Relaxed structures from a DFT study of a Si dangling bond (backed by three Si) near the interface of HfSiO4 on Si(001)

They can include metastable forms and reference structures, such as a clean host or a free molecule. Learned potentials proposed many of the starting structures, and made any amorphous part.

A reaction's end (ClH3Hf19O88Si123), relaxed in r2SCAN:
234
Lattice="10.8885 0 0 0 10.8885 0 -1.2979 0.0441 32.6726" pbc="T T T"
O 9.252 1.425 0.141
O 1.198 3.925 0.084
O 3.601 6.818 0.08
Si 0.253 5.225 0.446
Si 4.83 5.772 0.437
Si 5.647 10.22 0.428
Si 8.11 2.499 0.626
Si 10.356 0.344 0.686
Si 2.551 7.928 0.714
Si 2.282 2.878 0.757
Si 7.449 8.609 0.768
Si 9.325 4.188 1.726
Si 6.484 1.232 1.754
Si 3.846 9.53 1.843
Si 3.846 4.151 1.906
Si 6.415 6.85 1.875
Si 9.207 9.594 1.942
Si 1.041 1.408 2.051
Si 1.1 6.734 2.051
Si 5.194 2.681 3.147
Si 7.892 5.474 3.113
Si 10.569 8.17 3.244
Si 2.471 10.883 3.23
Si 7.845 0.045 3.303
Si 10.576 2.85 3.287
Si 5.096 8.163 3.314
Si 2.501 5.435 3.381
Si 6.561 4.075 4.511
Si 3.807 1.387 4.577
Si 9.224 1.439 4.614
Si 9.191 6.817 4.579
Si 1.089 9.526 4.583
Si 6.493 9.54 4.637
Si 1.077 4.106 4.683
Si 3.802 6.828 4.717
Si 10.613 0.036 5.921
Si 5.213 5.429 5.946
Si 5.14 0.031 5.973
Si 2.442 2.714 5.981
Si 7.875 2.771 5.973
Si 10.576 5.489 5.969
Si 2.416 8.199 6.01
Si 7.861 8.171 5.972
Si 1.073 1.361 7.34
Si 6.514 1.395 7.314
Si 3.818 4.096 7.304
Si 9.237 4.12 7.346
Si 1.045 6.838 7.335
Si 9.248 9.557 7.286
Si 6.526 6.802 7.352
Si 3.786 9.565 7.356
Si 7.88 0.018 8.648
Si 2.44 5.468 8.646
Si 2.427 0.022 8.724
Si -0.287 2.743 8.691
Si 5.167 2.753 8.675
Si 7.888 5.463 8.727
Si -0.3 8.208 8.676
Si 5.151 8.18 8.698
Si 3.821 1.405 10.039
Si 9.212 1.374 10.03
Si 1.102 4.116 10.027
Si 3.767 6.819 10.047
Si 6.54 9.551 10.039
Si 6.505 4.097 10.072
Si 9.247 6.857 10.055
Si 1.058 9.531 10.064
Si 5.181 0.04 11.387
Si 7.845 2.704 11.421
Si 2.49 2.785 11.389
Si -0.256 5.493 11.374
Si 5.136 5.475 11.412
Si 2.416 8.17 11.434
Si 7.882 8.194 11.43
Si -0.323 10.898 11.382
Si 1.099 1.384 12.632
Si 9.242 4.121 12.664
Si 3.826 9.561 12.721
Si 6.484 1.359 12.849
Si 3.825 4.127 12.831
Si 1.064 6.81 12.828
Si 6.489 6.836 12.77
Si 9.227 9.563 12.807
Si -0.234 2.762 13.927
Si 2.436 0.046 14.004
Si 7.849 5.406 14.045
Si 5.163 8.251 14.144
Si 5.148 2.751 14.242
Si 2.464 5.481 14.207
Si -0.326 8.179 14.17
Si 7.845 10.87 14.214
Si 9.314 1.457 15.294
Si 1.048 4.043 15.418
Si 9.082 6.828 15.436
Si 1.146 9.573 15.404
Si 3.662 1.385 15.505
Si 6.597 4.082 15.576
Si 3.851 6.878 15.553
Si 6.516 9.502 15.688
Si -0.133 0.204 16.609
Si -0.504 5.308 16.586
Si 5.618 5.882 16.717
Si 8.352 2.975 16.791
Si 2.731 8.534 16.823
Si 4.892 10.798 16.825
Si 2.009 2.454 16.884
Si 7.314 7.551 16.889
O 9.356 4.208 17.252
O 0.896 1.284 17.376
O 3.843 9.647 17.526
H 9.974 10.344 17.624
O 0.319 6.188 17.672
O 5.349 0.83 18.108
O 8.189 2.045 18.091
H 5.245 5.526 18.108
O 2.064 8.217 18.284
O 2.375 2.997 18.363
O 7.617 7.548 18.503
Hf 0.569 7.177 19.312
O 3.139 0.654 19.612
Si 4.772 1.011 19.604
O -0.328 0.464 19.828
O 9.899 8.575 19.767
Hf 8.824 1.733 19.946
Hf 3.182 9.427 19.885
Hf 1.504 2.111 19.968
O 9.798 5.898 20.004
O -0.129 3.275 20.137
O 4.142 7.743 20.088
O 5.079 2.458 20.227
O 4.321 5.057 20.245
O 7.497 0.397 20.296
O 1.931 6.262 20.322
O 1.256 9.228 20.336
O 8.307 3.65 20.433
Hf 8.229 7.302 20.366
Si -0.244 9.856 20.5
O 5.189 10.548 20.468
Si 9.697 4.399 20.713
Si 3.503 6.379 20.731
Si 4.228 3.63 21.003
O 2.687 3.182 21.084
O 7.589 9.001 21.273
Si 6.609 10.374 21.439
O 7.03 6.237 21.654
O 1.378 0.962 21.871
O 3.157 9.771 22.044
O 9.32 1.68 22.091
O -0.641 9.922 22.062
O 9.935 4.738 22.289
O 3.609 6.577 22.312
O 9.282 7.371 22.348
O 4.887 3.893 22.496
O 6.906 0.583 22.649
O 5.725 9.258 22.602
Si 2.658 0.309 22.702
O 3.828 1.365 22.904
Si 8.01 1.689 23.11
Si 9.646 6.041 23.22
Hf 7.335 8.018 23.198
Hf -0.19 0.418 23.299
Hf 6.533 5.056 23.323
Hf 4.116 8.204 23.313
O 7.32 3.125 23.359
O 5.722 6.98 23.897
O 2.068 7.997 24.011
O 1.839 0.032 24.088
O 8.234 5.911 24.053
Hf 4.567 2.686 24.193
O 0.034 6.181 24.176
O 8.902 1.027 24.34
O 7.827 9.161 24.66
Si 1.33 6.824 24.876
O -0.244 10.042 24.932
O 5.66 1.3 25.012
O 3.95 9.247 25.135
O 5.613 4.387 25.164
O 2.432 5.674 25.216
O 3.004 3.121 25.318
Hf 1.728 9.445 25.706
Hf 8.859 10.352 25.777
Si 2.522 4.393 26.204
O 0.943 7.692 26.188
Si 5.9 1.094 26.575
Si 4.512 9.267 26.659
O 7.445 0.7 26.906
O -1.054 1.198 26.948
O 1.062 4.272 26.927
O 5.614 8.127 26.985
O 5.077 10.709 27.082
Hf 5.708 4.415 27.206
O 1.204 10.648 27.198
O 5.598 2.487 27.301
O 3.582 4.607 27.445
O 9.035 9.21 27.377
O 3.142 9.106 27.493
O 7.63 4.69 27.725
Si 0.209 0.787 27.814
O 1.139 2.017 28.402
Si 5.81 7.645 28.548
O 5.199 6.138 28.627
Hf 8.409 1.096 28.669
Hf 0.608 4.094 28.776
O 7.41 7.672 28.845
O 9.58 3.204 28.889
Si 8.492 8.892 28.856
Si 8.654 4.593 28.975
O -0.918 5.61 29.04
O 3.542 0.845 29.059
O -0.584 0.306 29.18
O 7.842 10.255 29.431
O 5.258 3.808 29.545
O 4.93 8.591 29.498
Si 2.316 1.695 29.583
O 1.631 5.719 29.627
Hf 3.361 9.772 29.635
Hf 3.691 5.046 29.698
O 7.178 2.072 29.781
O -1.082 8.502 29.794
O 2.418 3.308 29.899
O 1.623 8.778 29.909
O 7.733 4.552 30.32
Si 6.559 3.401 30.425
Hf 0.184 7.015 30.375
O 1.586 0.666 30.615
Hf 0.199 10.097 30.73
O 3.889 10.216 31.546
O 3.982 5.389 31.593
O -0.909 6.075 31.704
Cl 6.996 7.75 31.77
O 6.123 3.19 31.959
O 0.413 8.418 32.042
O -1.04 10.774 32.049
H 1.689 2.218 32.34

A reaction's end (ClH5Hf19O89Si123), relaxed in HSE06:
237
Lattice="10.8885 0 0 0 10.8885 0 -1.2979 0.0441 32.6726" pbc="T T T"
O 9.255 1.349 0.148
O 1.2 3.913 0.111
O 3.722 6.768 0.149
Si 5.614 10.17 0.442
Si 0.222 5.18 0.487
Si 8.114 2.432 0.609
Si 4.829 5.576 0.569
Si 10.342 0.259 0.707
Si 2.592 7.859 0.725
Si 2.257 2.856 0.811
Si 7.389 8.549 0.819
Si 9.313 4.115 1.75
Si 6.476 1.183 1.752
Si 6.412 6.752 1.929
Si 3.839 9.477 1.876
Si 3.78 4.078 2.047
Si 9.181 9.524 1.96
Si 1.016 1.353 2.066
Si 1.109 6.686 2.061
Si 5.193 2.609 3.188
Si 7.905 5.408 3.155
Si 2.459 10.838 3.246
Si 10.561 2.791 3.311
Si 5.087 8.099 3.338
Si 10.57 8.12 3.255
Si 7.822 10.876 3.31
Si 2.462 5.408 3.459
Si 6.556 4.02 4.538
Si 3.8 1.324 4.606
Si 9.204 1.382 4.627
Si 9.201 6.764 4.6
Si 1.079 9.483 4.597
Si 1.046 4.052 4.721
Si 6.48 9.486 4.652
Si 3.792 6.793 4.76
Si 10.603 10.88 5.931
Si 2.436 2.667 5.996
Si 7.868 2.718 5.993
Si 5.209 5.383 5.964
Si 10.563 5.442 6.005
Si 7.86 8.125 5.98
Si 2.404 8.168 6.035
Si 5.132 10.862 5.995
Si 1.063 1.319 7.349
Si 6.504 1.347 7.328
Si 3.81 4.054 7.315
Si 9.242 9.514 7.294
Si 9.222 4.074 7.366
Si 1.038 6.797 7.353
Si 6.523 6.76 7.36
Si 3.776 9.524 7.379
Si -0.291 2.703 8.698
Si 5.161 2.714 8.682
Si 2.438 5.431 8.653
Si 7.879 5.425 8.739
Si 5.148 8.14 8.704
Si -0.306 8.172 8.685
Si 2.419 10.877 8.736
Si 7.877 10.866 8.653
Si 9.207 1.338 10.033
Si 3.813 1.373 10.044
Si 1.098 4.081 10.028
Si 6.536 9.515 10.04
Si 6.496 4.062 10.077
Si 3.764 6.784 10.051
Si 9.241 6.823 10.058
Si 1.051 9.498 10.069
Si 7.842 2.673 11.418
Si 2.489 2.76 11.39
Si 5.134 5.446 11.412
Si -0.257 5.462 11.368
Si 2.414 8.14 11.43
Si 7.88 8.165 11.428
Si -0.326 10.869 11.382
Si 5.179 10.898 11.38
Si 1.096 1.359 12.625
Si 9.238 4.095 12.652
Si 3.826 9.534 12.711
Si 6.48 1.331 12.84
Si 3.823 4.104 12.828
Si 1.063 6.781 12.818
Si 6.486 6.811 12.764
Si 9.223 9.536 12.8
Si -0.237 2.743 13.913
Si 2.442 0.027 13.988
Si 7.851 5.387 14.031
Si 5.165 8.232 14.134
Si 5.153 2.732 14.228
Si 2.467 5.465 14.197
Si -0.325 8.153 14.152
Si 7.839 10.844 14.202
Si 9.305 1.438 15.271
Si 1.046 4.031 15.396
Si 9.079 6.812 15.419
Si 1.15 9.549 15.373
Si 3.666 1.373 15.484
Si 3.856 6.866 15.54
Si 6.601 4.067 15.557
Si 6.511 9.483 15.678
Si -0.133 0.182 16.564
Si -0.501 5.299 16.567
Si 5.626 5.869 16.696
Si 8.355 2.963 16.768
Si 2.737 8.532 16.805
Si 4.893 10.795 16.814
Si 2.004 2.436 16.85
Si 7.32 7.539 16.879
O 9.361 4.193 17.214
O 0.903 1.258 17.303
O 3.84 9.651 17.506
H 9.991 10.327 17.593
O 0.31 6.179 17.658
O 5.348 0.83 18.094
O 8.195 2.047 18.073
H 5.245 5.502 18.081
O 2.352 2.98 18.329
O 2.067 8.218 18.258
O 7.633 7.546 18.485
Hf 0.582 7.179 19.288
O 3.158 0.678 19.607
Si 4.788 1.03 19.594
O 9.92 8.584 19.749
O -0.321 0.476 19.802
Hf 8.835 1.747 19.93
Hf 3.195 9.451 19.874
Hf 1.528 2.144 19.976
O 9.812 5.914 20
O -0.109 3.296 20.142
O 4.147 7.766 20.066
O 5.092 2.48 20.213
O 4.351 5.083 20.245
O 7.504 0.422 20.29
O 1.954 6.274 20.293
O 1.272 9.247 20.309
O 8.329 3.666 20.406
Hf 8.242 7.322 20.359
Si -0.227 9.871 20.475
O 5.204 10.574 20.462
Si 9.71 4.416 20.706
Si 3.518 6.402 20.714
Si 4.259 3.656 21.002
O 2.716 3.218 21.07
O 7.601 9.024 21.261
Si 6.625 10.4 21.434
O 7.056 6.265 21.654
O 1.396 0.994 21.85
O 3.173 9.811 22.029
O -0.617 9.946 22.033
O 9.33 1.699 22.069
O 9.934 4.761 22.282
O 3.616 6.618 22.29
O 9.297 7.395 22.334
O 4.904 3.915 22.5
O 6.928 0.613 22.641
O 5.746 9.292 22.593
Si 2.669 0.344 22.69
O 3.815 1.411 22.934
Si 8.026 1.727 23.092
Si 9.656 6.069 23.206
Hf 7.354 8.048 23.19
Hf -0.182 0.446 23.27
O 7.36 3.171 23.333
Hf 6.554 5.081 23.332
Hf 4.133 8.236 23.299
O 5.735 7.014 23.872
O 8.25 5.954 24.049
O 2.09 8.008 24.009
O 1.828 0.054 24.054
Hf 4.543 2.748 24.22
O 0.051 6.202 24.151
O 8.926 1.079 24.323
O 7.859 9.191 24.648
Si 1.328 6.853 24.873
O -0.245 10.089 24.907
O 5.684 1.392 25.009
O 3.936 9.314 25.097
O 5.62 4.428 25.169
O 2.418 5.711 25.254
O 3.009 3.182 25.381
Hf 1.724 9.479 25.671
Hf 8.864 10.41 25.756
O 0.915 7.741 26.157
Si 2.52 4.451 26.262
Si 5.894 1.157 26.572
Si 4.53 9.312 26.608
O 5.663 8.172 26.833
O 7.436 0.746 26.906
O -1.039 1.227 26.962
O 1.065 4.31 26.978
O 5.043 10.774 27.03
O 1.253 10.731 27.13
Hf 5.684 4.466 27.24
O 5.554 2.533 27.309
O 9.11 9.307 27.371
O 3.573 4.698 27.502
O 3.178 9.093 27.46
O 7.62 4.676 27.745
Si 0.238 0.806 27.808
O 1.14 2.033 28.439
Si 5.909 7.728 28.397
O 5.247 6.252 28.594
Hf 8.43 1.122 28.658
O 7.501 7.699 28.719
Hf 0.61 4.093 28.818
Si 8.544 8.945 28.826
O 9.577 3.194 28.914
Si 8.636 4.568 28.99
O -0.952 5.593 29.071
O -0.548 0.301 29.17
O 3.473 0.825 29.168
O 5.195 8.859 29.274
O 7.881 10.284 29.428
O 5.261 3.933 29.562
Hf 3.434 9.729 29.573
Si 2.279 1.735 29.668
O 7.138 2.103 29.705
O 1.565 5.733 29.721
Hf 3.681 5.176 29.799
O -1.087 8.518 29.809
O 1.6 8.962 29.81
O 2.41 3.36 29.903
O 7.737 4.536 30.346
Si 6.541 3.409 30.41
Hf 0.057 6.977 30.401
O 3.672 7.331 30.563
Hf 0.247 10.143 30.733
O 1.485 0.836 30.757
H 4.586 7.578 30.804
H 3.159 7.29 31.409
O 3.883 10.107 31.557
Cl 6.771 7.731 31.71
O 3.925 5.049 31.772
O -1.008 6.066 31.763
O 6.146 3.119 31.942
O 0.547 8.328 31.994
O -1.041 10.622 32.119
H 1.742 2.244 32.427

A reaction's end (ClH5Hf19O89Si123), relaxed in HSE06:
237
Lattice="10.8885 0 0 0 10.8885 0 -1.2979 0.0441 32.6726" pbc="T T T"
O 1.214 3.936 0.126
O 3.553 6.84 0.071
O 9.248 1.437 0.185
Si 0.251 5.215 0.497
Si 4.79 5.822 0.472
Si 5.53 10.351 0.548
Si 8.099 2.508 0.632
Si 10.353 0.361 0.726
Si 2.512 7.944 0.746
Si 7.396 8.893 0.713
Si 2.292 2.899 0.814
Si 9.307 4.207 1.74
Si 6.449 1.321 1.814
Si 6.446 6.984 1.768
Si 3.767 9.571 1.898
Si 3.829 4.207 1.952
Si 9.19 9.647 1.994
Si 1.021 1.446 2.089
Si 1.072 6.756 2.089
Si 7.863 5.554 3.071
Si 5.183 2.762 3.201
Si 2.426 0.035 3.283
Si 7.825 0.108 3.336
Si 10.546 2.883 3.313
Si 5.1 8.206 3.29
Si 10.545 8.208 3.277
Si 2.482 5.48 3.421
Si 6.559 4.163 4.523
Si 3.791 1.431 4.599
Si 9.162 6.847 4.586
Si 1.057 9.562 4.622
Si 6.47 9.583 4.641
Si 9.203 1.485 4.651
Si 1.054 4.138 4.704
Si 3.808 6.882 4.719
Si 10.585 0.074 5.95
Si 5.125 0.071 5.983
Si 2.422 2.75 5.999
Si 7.859 2.836 5.985
Si 5.201 5.483 5.963
Si 10.553 5.527 5.978
Si 2.411 8.239 6.019
Si 7.838 8.21 5.976
Si 6.5 1.441 7.315
Si 3.804 4.136 7.308
Si 1.033 6.873 7.335
Si 9.224 9.589 7.297
Si 1.056 1.396 7.356
Si 9.224 4.163 7.363
Si 6.511 6.847 7.366
Si 3.773 9.606 7.366
Si 7.861 0.057 8.649
Si 2.424 5.502 8.647
Si 2.412 0.057 8.733
Si -0.303 2.778 8.699
Si 5.151 2.79 8.677
Si 7.872 5.504 8.737
Si -0.314 8.241 8.676
Si 5.135 8.221 8.706
Si 3.808 1.438 10.039
Si 9.197 1.404 10.031
Si 1.091 4.147 10.028
Si 3.753 6.851 10.046
Si 6.526 9.588 10.041
Si 6.492 4.128 10.072
Si 9.238 6.891 10.056
Si 1.044 9.56 10.065
Si -0.337 0.038 11.379
Si 5.168 0.072 11.383
Si 7.831 2.732 11.419
Si 2.478 2.815 11.388
Si -0.268 5.521 11.369
Si 5.122 5.504 11.407
Si 2.402 8.197 11.431
Si 7.871 8.227 11.425
Si 1.088 1.408 12.625
Si 9.232 4.146 12.654
Si 3.817 9.588 12.71
Si 6.472 1.385 12.844
Si 3.816 4.152 12.825
Si 1.054 6.833 12.82
Si 6.48 6.861 12.758
Si 9.215 9.59 12.801
Si -0.247 2.785 13.916
Si 2.429 0.069 13.992
Si 7.838 5.427 14.031
Si 5.156 8.275 14.127
Si 5.139 2.775 14.234
Si 2.453 5.503 14.195
Si -0.337 8.201 14.154
Si 7.829 10.891 14.205
Si 9.3 1.477 15.278
Si 1.042 4.059 15.404
Si 9.075 6.846 15.416
Si 1.141 9.588 15.381
Si 3.658 1.403 15.493
Si 3.848 6.9 15.528
Si 6.594 4.1 15.564
Si 6.508 9.513 15.675
Si -0.141 0.218 16.576
Si -0.513 5.323 16.562
Si 5.613 5.904 16.69
Si 8.347 2.99 16.783
Si 2.727 8.55 16.801
Si 4.883 10.807 16.811
Si 1.999 2.46 16.865
Si 7.314 7.562 16.872
O 9.347 4.227 17.224
O 0.89 1.29 17.337
O 3.831 9.662 17.509
H 9.972 10.362 17.596
O 0.303 6.198 17.655
O 5.347 0.823 18.102
O 8.2 2.073 18.094
H 5.227 5.547 18.077
O 2.068 8.219 18.261
O 2.36 2.985 18.351
O 7.63 7.543 18.483
Hf 0.586 7.171 19.291
O 3.151 0.651 19.616
Si 4.781 1.004 19.599
O -0.328 0.453 19.818
O 9.913 8.561 19.756
Hf 8.828 1.73 19.945
Hf 3.193 9.421 19.872
Hf 1.521 2.11 19.968
O 9.815 5.886 20
O 4.152 7.738 20.044
O -0.121 3.259 20.14
O 5.086 2.452 20.219
O 4.341 5.054 20.242
O 7.501 0.393 20.295
O 1.955 6.26 20.297
Hf 8.244 7.29 20.343
O 1.267 9.224 20.315
O 8.326 3.644 20.449
Si -0.232 9.846 20.483
O 5.197 10.542 20.464
Si 9.716 4.391 20.713
Si 3.522 6.384 20.705
Si 4.243 3.627 20.995
O 2.704 3.181 21.077
O 7.584 8.981 21.253
Si 6.619 10.36 21.427
O 7.055 6.227 21.651
O 1.385 0.951 21.869
O 3.168 9.759 22.04
O -0.625 9.905 22.042
O 9.327 1.656 22.098
O 9.966 4.734 22.285
O 3.631 6.607 22.281
O 9.292 7.358 22.336
O 4.905 3.88 22.487
O 6.919 0.552 22.647
O 5.731 9.239 22.601
Si 2.663 0.294 22.692
O 3.823 1.353 22.911
Si 8.02 1.652 23.116
Si 9.662 6.035 23.209
Hf 7.34 7.991 23.17
Hf -0.183 0.39 23.288
Hf 6.561 5.03 23.313
Hf 4.132 8.191 23.334
O 7.329 3.088 23.366
O 5.735 6.952 23.884
O 8.253 5.889 24.039
O 2.082 7.969 24.009
O 1.845 10.892 24.074
Hf 4.582 2.672 24.183
O 0.043 6.176 24.173
O 8.914 0.971 24.335
O 7.849 9.105 24.646
Si 1.345 6.799 24.874
O -0.226 9.996 24.916
O 5.673 1.289 25
O 5.629 4.376 25.154
O 2.438 5.645 25.213
O 3.932 9.177 25.216
O 3.033 3.107 25.326
Hf 1.724 9.421 25.687
Hf 8.874 10.276 25.773
Si 2.541 4.372 26.206
O 0.973 7.664 26.188
Si 5.918 1.075 26.557
Si 4.504 9.264 26.739
O 7.448 0.623 26.88
O -1.039 1.105 26.934
O 1.092 4.237 26.934
O 5.643 8.17 27.095
O 5.037 10.739 27.072
Hf 5.724 4.408 27.193
O 1.242 10.629 27.176
O 5.665 2.483 27.273
O 3.602 4.596 27.447
O 9.033 9.105 27.364
O 3.184 9.078 27.626
O 7.643 4.705 27.692
Si 0.23 0.735 27.811
O 1.143 1.971 28.412
Hf 8.42 1.025 28.638
Si 5.818 7.633 28.636
O 5.173 6.14 28.669
O 9.592 3.132 28.782
Hf 0.613 4.05 28.773
Si 8.675 4.513 28.919
O 7.414 7.622 28.943
Si 8.518 8.819 28.858
O 3.53 0.802 29.125
O -0.906 5.528 29.067
O -0.568 0.246 29.166
O 7.874 10.192 29.397
O 5.266 3.785 29.541
Si 2.298 1.657 29.615
O 1.635 5.678 29.648
O 7.113 1.926 29.723
Hf 3.681 5.004 29.702
O 4.994 8.57 29.659
Hf 3.367 9.747 29.735
O -1.056 8.449 29.798
O 2.415 3.274 29.899
O 1.633 8.766 29.993
O 7.787 4.337 30.253
Si 6.558 3.267 30.38
Hf 0.194 6.981 30.432
O 1.547 0.662 30.653
Hf 0.17 10.081 30.77
H 6.096 8.998 31.115
O 3.977 5.396 31.623
O 3.846 10.256 31.636
O -0.919 6.063 31.748
O 6.118 3.103 31.918
H 5.708 5.695 31.863
O 6.702 9.067 31.868
Cl 6.884 6.23 32.032
O 0.358 8.414 32.077
O -1.04 10.794 32.088
H 1.709 2.237 32.401

A reaction's end (ClH3Hf19O88Si123), relaxed in HSE06:
234
Lattice="10.8885 0 0 0 10.8885 0 -1.2979 0.0441 32.6726" pbc="T T T"
O 1.188 3.922 0.123
O 3.601 6.816 0.112
O 9.255 1.418 0.169
Si 0.249 5.224 0.471
Si 4.824 5.767 0.454
Si 5.64 10.22 0.453
Si 8.114 2.493 0.639
Si 10.356 0.336 0.711
Si 2.547 7.924 0.73
Si 2.275 2.878 0.784
Si 7.436 8.614 0.798
Si 9.322 4.183 1.744
Si 6.485 1.229 1.769
Si 3.843 4.15 1.926
Si 6.41 6.844 1.892
Si 3.843 9.524 1.864
Si 9.201 9.593 1.966
Si 1.038 1.404 2.075
Si 1.097 6.734 2.07
Si 7.889 5.47 3.127
Si 5.193 2.678 3.159
Si 2.47 10.878 3.247
Si 7.841 0.045 3.32
Si 10.571 2.848 3.303
Si 5.092 8.157 3.329
Si 10.565 8.168 3.262
Si 2.498 5.434 3.397
Si 6.559 4.071 4.521
Si 3.807 1.383 4.588
Si 9.22 1.437 4.628
Si 9.188 6.812 4.59
Si 1.087 9.522 4.595
Si 6.489 9.535 4.647
Si 1.075 4.103 4.695
Si 3.799 6.825 4.731
Si 10.611 0.034 5.928
Si 5.138 0.027 5.98
Si 2.441 2.71 5.987
Si 7.873 2.769 5.983
Si 5.212 5.425 5.953
Si 10.573 5.486 5.977
Si 2.414 8.197 6.019
Si 7.858 8.168 5.98
Si 1.071 1.358 7.343
Si 6.512 1.391 7.319
Si 3.816 4.093 7.307
Si 1.043 6.834 7.34
Si 9.247 9.554 7.288
Si 9.236 4.117 7.351
Si 6.524 6.798 7.356
Si 3.784 9.562 7.361
Si 7.88 0.014 8.647
Si 2.439 5.465 8.645
Si 2.425 0.02 8.725
Si -0.288 2.739 8.69
Si 5.165 2.75 8.676
Si 7.886 5.46 8.729
Si -0.302 8.206 8.677
Si 5.149 8.177 8.697
Si 3.818 1.402 10.036
Si 9.211 1.371 10.027
Si 1.102 4.111 10.022
Si 3.766 6.816 10.043
Si 6.539 9.547 10.034
Si 6.504 4.093 10.069
Si 9.246 6.854 10.051
Si 1.056 9.528 10.062
Si 5.181 0.037 11.376
Si 7.844 2.7 11.415
Si 2.49 2.784 11.384
Si -0.256 5.489 11.363
Si 5.135 5.473 11.404
Si 2.416 8.167 11.427
Si 7.881 8.192 11.422
Si -0.324 10.896 11.376
Si 1.098 1.382 12.623
Si 9.242 4.119 12.65
Si 3.828 9.559 12.707
Si 6.482 1.355 12.838
Si 3.826 4.125 12.821
Si 1.064 6.804 12.815
Si 6.488 6.834 12.759
Si 9.225 9.56 12.796
Si -0.236 2.761 13.914
Si 2.441 0.045 13.988
Si 7.85 5.404 14.028
Si -0.326 8.173 14.149
Si 5.166 8.25 14.129
Si 5.151 2.75 14.227
Si 2.466 5.48 14.193
Si 7.839 10.864 14.2
Si 9.306 1.454 15.272
Si 1.049 4.043 15.4
Si 9.081 6.827 15.415
Si 1.15 9.564 15.374
Si 3.666 1.386 15.488
Si 3.856 6.88 15.532
Si 6.603 4.08 15.558
Si 6.513 9.495 15.675
Si -0.134 0.195 16.567
Si -0.504 5.308 16.563
Si 5.625 5.882 16.691
Si 8.355 2.972 16.775
Si 2.734 8.536 16.803
Si 4.89 10.797 16.812
Si 2.003 2.444 16.86
Si 7.321 7.548 16.875
O 9.358 4.206 17.216
O 0.899 1.268 17.317
O 3.838 9.652 17.506
H 9.987 10.339 17.593
O 0.306 6.187 17.658
O 5.346 0.821 18.1
O 8.201 2.058 18.084
H 5.242 5.52 18.077
O 2.352 2.977 18.344
O 2.068 8.217 18.261
O 7.633 7.543 18.484
Hf 0.581 7.175 19.291
O 3.15 0.66 19.612
Si 4.781 1.013 19.598
O -0.328 0.462 19.815
O 9.913 8.572 19.758
Hf 8.827 1.737 19.942
Hf 3.191 9.432 19.876
Hf 1.52 2.122 19.977
O 9.81 5.899 20.002
O -0.119 3.274 20.144
O 4.146 7.749 20.061
O 5.084 2.464 20.213
O 4.339 5.066 20.243
O 7.495 0.408 20.296
O 1.948 6.267 20.299
O 1.266 9.233 20.313
O 8.324 3.654 20.431
Hf 8.24 7.305 20.354
Si -0.233 9.857 20.486
O 5.195 10.554 20.465
Si 9.71 4.402 20.712
Si 3.514 6.39 20.714
Si 4.246 3.639 20.996
O 2.706 3.195 21.076
O 7.59 9.002 21.26
Si 6.617 10.377 21.434
O 7.051 6.244 21.653
O 1.385 0.968 21.866
O 3.163 9.778 22.039
O -0.622 9.922 22.045
O 9.323 1.674 22.088
O 9.947 4.746 22.286
O 3.617 6.606 22.29
O 9.288 7.375 22.338
O 4.902 3.893 22.489
O 6.917 0.578 22.649
O 5.734 9.261 22.598
Si 2.659 0.312 22.698
O 3.819 1.371 22.915
Si 8.017 1.685 23.108
Si 9.654 6.05 23.21
Hf 7.343 8.019 23.186
Hf -0.188 0.414 23.29
Hf 6.552 5.055 23.319
Hf 4.127 8.211 23.318
O 7.332 3.122 23.354
O 5.732 6.979 23.881
O 8.246 5.917 24.045
O 2.084 7.994 24.021
O 1.834 10.916 24.075
Hf 4.564 2.697 24.192
O 0.042 6.193 24.163
O 8.911 1.023 24.335
O 7.848 9.148 24.654
Si 1.331 6.828 24.878
O -0.244 10.05 24.927
O 5.654 1.317 25.017
O 3.945 9.251 25.147
O 5.624 4.389 25.158
O 2.423 5.677 25.23
O 3.007 3.136 25.321
Hf 1.723 9.451 25.702
Hf 8.858 10.346 25.776
Si 2.523 4.397 26.213
O 0.936 7.7 26.179
Si 5.9 1.102 26.575
Si 4.499 9.283 26.673
O 7.438 0.69 26.904
O 1.071 4.266 26.94
O -1.065 1.195 26.961
O 5.596 8.143 27.001
O 5.064 10.728 27.08
Hf 5.711 4.423 27.206
O 1.194 10.665 27.181
O 5.617 2.497 27.302
O 3.588 4.609 27.448
O 9.03 9.214 27.386
O 3.131 9.129 27.503
O 7.629 4.7 27.733
Si 0.202 0.786 27.82
O 1.126 2.015 28.417
O 5.191 6.142 28.63
Si 5.794 7.652 28.557
Hf 8.404 1.095 28.668
Hf 0.601 4.093 28.784
O 9.574 3.205 28.887
O 7.392 7.689 28.854
Si 8.487 8.896 28.863
Si 8.649 4.589 28.98
O 3.526 0.843 29.084
O -0.922 5.601 29.058
O -0.588 0.302 29.185
O 7.846 10.259 29.438
O 4.908 8.585 29.509
Si 2.299 1.693 29.597
O 5.259 3.815 29.561
O 1.621 5.714 29.642
Hf 3.687 5.041 29.712
Hf 3.352 9.776 29.662
O 7.178 2.073 29.78
O -1.091 8.497 29.804
O 2.408 3.306 29.901
O 1.611 8.79 29.924
O 7.733 4.544 30.325
Si 6.561 3.396 30.432
Hf 0.171 7.009 30.392
O 1.57 0.669 30.63
Hf 0.184 10.096 30.743
O 3.964 5.383 31.608
O 3.884 10.216 31.573
O -0.908 6.069 31.729
Cl 6.968 7.774 31.792
O 6.136 3.178 31.967
O 0.418 8.411 32.052
O -1.037 10.762 32.081
H 1.675 2.225 32.358
